* AuAgIn2O4 (P-6m2), at 4 GPa: vdW-DF3-opt2 volume per atom 14.4 Å3/atom
* LiBeAs (P63mc): TASK hole eff. mass (directional harmonic avg.) 0.251 m_0
* Hf4AuN2S (P-6m2): BLYP density of states within about 0.2 eV of the Fermi energy 0.436 states/eV per atom
* In4PN2Sb (Pm): HISS volume per atom 21.1 Å3/atom
* ordered Mg0.5Cd0.25Zn0.25Te (Pmm2), shear strain of +3.38% between the [010] and [100] directions: r2SCAN avg. NN distance r_NN 2.732 Å, shortest bond length from Te to its first coordination sphere 2.662 Å, maximum first-shell Te–neighbour separation r_max 2.844 Å
* ScPtF6 (P-1): PBEsol (remark: without LO-TO splitting) highest-frequency Γ mode without LO–TO splitting 614 1/cm
* CaVZnF6 (P312), under biaxial strain of +1.2% in the (0001) plane: HSE06 net magnetization 0.33 μ_B/atom
* ordered TaSi0.75Ge0.25S (I-42m): LDA density of states within about 0.4 eV of the Fermi energy 0.421 states/eV per atom
* BaCaCu2Si2 (P-3m1): MACE-MPA-0 (machine-learned potential) shear modulus (VRH average) 26.48 GPa, polycrystalline Young's modulus (Hill) 67.12 GPa, elastic stiffness coefficient c11 92.30 GPa, elastic stiffness coefficient c12 36.73 GPa, elastic stiffness coefficient c13 30.73 GPa, elastic stiffness coefficient c33 62.06 GPa
* Mo2RuNi (I4/mmm): SCAN density of states within about 0.2 eV of the Fermi energy 0.493 states/eV per atom, Fermi velocity averaged over the Fermi surface 6.615 10⁵ m/s
* HfGe (Cmcm): PBEsol density of states within about 0.2 eV of the Fermi energy 0.313 states/eV per atom, orientationally averaged unscreened plasma frequency 3.717 eV, orientation-averaged ρλ product 21.54 10⁻¹⁶ Ω m²
* LaZnSn2Si (I4mm): PBEsol orientationally averaged unscreened plasma frequency 5.598 eV, ω_p (basal plane) 6.638 eV, bare c-axis plasma frequency ω_p,c 2.425 eV, orientation-averaged ρλ product 14.14 10⁻¹⁶ Ω m², bulk resistivity × MFP, basal plane 10.33 10⁻¹⁶ Ω m², (ρλ)_c 53.89 10⁻¹⁶ Ω m²
* ordered Mg0.4Cd0.4Hg0.2Te (R3m): DD-RSH-CAM+SOC theoretical smallest valence-to-conduction band gap at the same k-point 1.327 eV
* titanium digermanide (TiGe2) (P6222): LDA density of states within about 0.2 eV of the Fermi energy 0.455 states/eV per atom
* BaMg3Se4 (P63/mmc): MACE-MPA-0 (machine-learned potential) formation energy per atom -1.35 eV/atom
* ZrNbMoN3 (P-3m1): r2SCAN unit-cell edge length a 3.001 Å, c-axis length 16.70 Å, density 8.215 g cm⁻³, avg. NN distance r_NN 2.185 Å
* ordered La2Al2Se0.5S0.5 (C2/m): PET-MAD-S 1.6 (machine-learned potential) volume per atom 26.5 Å3/atom
* YCuS2 (P2/m): r2SCAN formation energy per atom -1.63 eV/atom
* CdI2-type zirconium(IV) telluride, uniaxially strained by +1% along [11-20]: HSE06+D3(BJ) theoretical VBM–CBM gap 0.00 eV
* Ag2Au2SnPbO4 (C2): r2SCAN density 9.559 g cm⁻³, avg. NN distance r_NN 2.096 Å, unit-cell edge length a 8.388 Å, unit-cell parameter b 9.103 Å, c-axis length 6.051 Å, ∠(a, c) of the conventional cell 131.3 deg
* h-boron nitride (P63/mmc), uniaxially strained by +1.5% along [1-100]: rVV10 lowest ω_opt(Γ) (< 0 if imaginary) 46.30 1/cm, lattice thermal conductivity (κ_xx + κ_yy + κ_zz)/3 at 300 K 290.9 W/m-K, in-plane (⊥ c) lattice thermal conductivity at 300 K 432.6 W/m-K, average lattice thermal conductivity of the isotopically pure crystal at 300 K 341.3 W/m-K [measured: unstrained BN (hexagonal, P63/mmc): thermal conductivity = 25.1 W/(m K) (ceramic, hot-pressed, density 2.0 g/cm3), thermal conductivity = 400 W/(m K) (in the basal plane)]
* BaMgCu2P2 (P-3m1), +0.5% biaxial strain in the (11-20) plane: HSE06 volume per atom 19.0 Å3/atom
* PbHgSTe (Cm): r2SCAN electron effective mass 0.21 m_0
* AgInCl4 (I-4), under 6 GPa pressure: r2SCAN static dielectric constant 6.3